When SnGe4Te4Se in #160 is calculated with DFT-HSE06, the theoretical direct band gap is 0.87 eV.